Formula  Symmetry  Case  Functional  Lowest optical phonon at the zone centre (negative if imaginary) [cm⁻¹]
BeZn2S3  P3m1  at 1 GPa  HISS  70.62